Formula  Space group  Theory  Conduction-band density of states effective mass [mₑ]  Hole density-of-states effective mass [mₑ]  Minimum CB to CB+1 separation ΔE_min around the CBM [eV]  Lightest principal electron mass [mₑ]  Maximum directional electron effective mass [mₑ]  Absolute CBM offset between spin channels [eV]
ZrSnO4  No. 65  r2SCAN+rVV10  0.41  1.75  2.05  0.37  0.49  0.00